Calculated properties

r2SCAN gives Mg2Si2SbPAs2 [C2] (on the lattice of Cd2Si2SbPAs2) a mean distance to the nearest neighbour of 2.409 Å and a mean distance from the Mg site to its 4 nearest neighbours of 2.664 Å.
WC predicts that CaFe4Sb12 [Im-3, no. 204] (remark: doubtful: the average over energy may be far from the value at the Fermi level itself, and can even change the other way) has a density of states within about 0.4 eV of the Fermi level of 0.701 states/eV per atom.